Computed values

We ran r2SCAN on Pd₂SnTm (Fm3̄m, #225) and found that its reflectance dip wavelength is 430 nm and its reflectivity at the dip wavelength is 24 %.
When Pb2CuNpS5 (Cmc21) is calculated with r2SCAN, the absolute local spin moment on Cu including SOC is 0.15 Bohr magnetons, the absolute local spin moment on Np including SOC is 2.33 Bohr magnetons and the total spin magnetic moment with spin-orbit coupling is 1.88 μB per formula unit.
When HfCoPd2 (P4/mmm) is calculated with r2SCAN, the Vzz(Hf) is -1.31 ×10²¹ V/m², the EFG asymmetry parameter η at the Hf site is 0.00, the abs(CQ) for Hf is 107 MHz, the position of the highest-frequency peak in the hafnium NQR spectrum is 22.9 MHz, the Vzz(Co) is 0.73 ×10²¹ V/m² and the EFG asymmetry parameter η at the Co site is 0.00.
When Ba₂O₁₁V₃Y (P2₁/c, #14) is calculated with r2SCAN, the ΔEf is -3.1 eV atom⁻¹.
When GaPd₉Zr₂ (P4/mmm, #123) is calculated with r2SCAN (remark: metallic, and in good metals electrons carry most of the heat), the Pugh's ratio B/G is 2.32, the longitudinal wave speed cL is 5.15 km s⁻¹, the vt is 2.70 km s⁻¹, the Debye velocity is 3.02 km s⁻¹, the Debye characteristic temperature is 360 K and the minimum lattice contribution to the thermal conductivity is 0.94 W/mK.
When Cl₆CsSbTl₂ (R3, #146) is calculated with r2SCAN+rVV10, the volume is 34 Å^3/atom.
When Zr2Ta3W (R-3m) is calculated with r2SCAN, the volume is 20 Å^3/atom.
When CdAt (P-3m1) is calculated with r2SCAN+rVV10 shifted to the HSE06 gap, the refractive index in the long-wavelength limit is 2.55, the high-frequency dielectric constant ε∞ is 6.51, the refractive index at 589 nm is 2.86, the optical birefringence (λ → ∞) is 0.266, the Δn at 589 nm is 0.402 and the E_onset (direct absorption, α = 1/μm) is 1.59 eV.